When a neutral O vacancy (4-fold site) in Ca2IrO4 (Cmmm) (28-atom cell, from the pure elements) is calculated with DFT-PBEsol, the formation energy is 3.53 eV.

We ran rVV10 on HfSbS$_4$ (#12) and found that its formation energy is -0.95 eV/atom.

When a neutral Te$_{Cl}$ center in vacancy-ordered double perovskite cesium hexachlorotellurate(IV) (36-atom host supercell, chemical potentials taken from the elemental phases) is calculated with DFT-r2SCAN, the formation energy is 2.87 eV.

When intermetallic CoPt$_3$Cu$_8$Al$_2$ (#6) is calculated with DFT-PBEsol, the net magnetic moment is 0.13 μB/atom.

When a neutral Pt vacancy in Ba2PtPdGa6 (R-3m) (40-atom cell) is calculated with HSE03, the density of states within about 0.4 eV of the Fermi level is 0.301 states/eV per atom.

When a Bi$_{Pb}$ center in sodium mercury lead antimonide NaHgPbSb (#216) (x_Bi = 25%) is calculated with DFT-r2SCAN, the lattice constant a is 7.687 Å, the mean distance from the doped site to its 8 nearest neighbours is 3.314 Å and the change in volume per atom is -0.339 %.

We ran DFT (LDA) on orthorhombic calcium titanium trioxide(0 0 1) (5.3 Å thick layer) and found that its electron affinity is 3.39 eV.

We ran HSEsol on the (010) surface of InSb3Se6 (P21/m) (6.1 Å film) (remark: doubtful) and found that its electron affinity is 4.35 eV.

We ran DFT-r2SCAN on the hafnium zirconium tin oxide HfZr$_2$SnO$_8$ (#111) and found that its volume is 11.2 Å³/atom.

We ran DFT-PBEsol on the barium nickel palladium phosphide Ba$_2$NiPd$_3$P$_8$ (#115) and found that its volume is 18.8 Å³/atom.

We ran TASK on the tin selenide SnSe$_5$ (#12) (remark: doubtful) and found that its hole mass (harmonic mean over directions) is 0.505 m_e.

We ran BEEF-vdW on a Rb$_{Tl}$ center (8-fold site) in thallium cobalt chloride Tl$_3$CoCl$_5$ (#140) (sublattice concentration 1/12) and found that its calculated widest gap near the Fermi level is 1.118 eV and its calculated gap between filled and empty levels is 1.118 eV.